Simulation summary

HSE gives a neutral vacancy on the tantalum sublattice (V_{Ta}) (next to 7 Al, 5 Cu and 4 Ta) in Al4Cu4WTa3 (Cm, No. 8) (36 atoms/cell) a density of states within about 0.4 eV of the Fermi level of 0.324 states/eV per atom.